Calculated properties

r²SCAN predicts that hexagonal UPr3O6Cl3 (#176) has an electron effective mass of 6.00 electron masses.
r²SCAN gives orthorhombic NiVZr (#38) a mean Bader charge (Zr) of 1.21 e, a mean Bader charge (V) of -0.02 e and a mean Bader charge (Ni) of -1.20 e.
r²SCAN predicts that Sr2Ni9Ga (Cmmm) has a field gradient Vzz (Sr) of 5.74 ×10²¹ V/m², a field gradient's asymmetry (Sr) of 0.18, a quadrupole coupling size (Sr) of 42.3 MHz, a highest NQR line (Sr) of 7.04 MHz, a field gradient Vzz (Ga) of 8.87 ×10²¹ V/m² and a field gradient's asymmetry (Ga) of 0.58.
HSE06 gives triclinic ScPSe3S (#2) a calculated least direct gap of 1.98 eV and a calculated band gap with spin-orbit coupling of 1.88 eV.